crystal & system & theory & remark & Ga 2p3/2 core-level shift with respect to the substrate line [eV] & Ga 2p3/2 core-level shift excluding final-state screening, relative to the same line of the substrate [eV] & final-state contribution to the Ga 2p3/2 core-level shift relative to the substrate peak [eV] \\
\hline
non-crystalline InGaZnO4 carrying 6.9 OH per nm² of surface & surface Ga atom (bonded to 3 O, and to O of the adsorbate; 1.2 Å below the adsorbate-free surface's top heavy atom) beside reacted MeOH (split into CH3O (on Ga) and H (on O)), coverage 0.86 per nm² & r2SCAN ΔSCF on r2SCAN+rVV10 geometries & its lab check passed, but had no case like this; one small patch, and a learned potential made the glass; the surface is metastable, as it has a lower form; other products may be lower & 0.36 & -0.09 & 0.45 \\